GGA-PBEsol predicts that ordered Cd₀.₆Hg₀.₄S₀.₂Se₀.₈ (space group R3m) (ε_[0001] = -1%, uniaxial) has a calculated band gap of 0.00 eV.
PET-OMat-S (machine-learned potential) predicts that ZnTe (zinc telluride) (space group P6₃mc) ((0001) plane strained biaxially by -1%) has an energy difference ΔE with respect to the unstrained lattice of 1.730 meV atom⁻¹ and an average in-plane stress (σxx + σyy)/2 (tensile > 0) of -0.967 GPa.
GGA-PBEsol predicts that RbAuF6 (space group R-3) has a Debye temperature from elastic constants of 159.9 K.
PET-OMat-S (machine-learned potential) gives AsB₃InP₃ (space group Cm) a lowest zone-center optical phonon frequency (negative if imaginary) of 69.58 cm-1.
HSE03 gives Al2TeO6 (space group P-31m) (+3% biaxial strain in the (11-20) plane) a calculated minimum direct energy gap of 3.015 eV.
r²SCAN gives Ag₂Au₇In₂ (space group Immm) an E_f of -0.13 eV/atom.
r²SCAN+rVV10 gives C₂H₆N₄Se₂ (space group P2₁/c) a harmonic mean of the directional hole effective masses of 1.379 m_0.
MACE-MPA-0 (machine-learned potential) predicts that TeTi₇ (space group Fm3̄m) (with the lattice vectors of Zr₇Te) has a bulk modulus of 14 GPa.
r²SCAN gives HfNb2P (space group Cmcm) (+1.5% biaxial strain in the (001) plane) a volume per atom of 17.7 Å3/atom.
DFT-LDA predicts that Hf4AgIn3 (space group I4/mmm) (+3% biaxial strain in the (100) plane) has a density of states N(E) averaged over approximately EF ± 0.2 eV of 0.807 states/eV per atom.
HSE gives BaMn₂O₆Y (space group P4/mmm) a magnetization M of 0.70 Bohr magnetons per atom.
vdW-DF-C09 gives beta-O (space group R-3m) a volume per atom of 14.8 Å3/atom.
DFT-LDA gives IKNiO₆ (space group P312) (ε_[0001] = +2.4%, uniaxial) a volume per atom of 14.1 Å3/atom.
r²SCAN predicts that SnPt3Te8 (space group P2/m) has a unit-cell parameter a of 7.045 Å, a b of 4.068 Å, a lattice parameter c of 11.69 Å, a ρ of 8.549 g/cm³, an average nearest-neighbour interatomic distance of 2.732 Å and a conventional-cell β of 90.76 degrees.
HSE gives Ir₂Ta₃ (space group P4/mmm) a density of states N(E) averaged over approximately EF ± 0.2 eV of 0.625 states/eV per atom.
r²SCAN gives C₂SiW (space group P6₃mc) a volume per atom of 11.7 Å3/atom.